At the HSE level, K2VCl4F2 (space group C2/m, no. 12) shows a computed electronic band gap of 3.06 eV.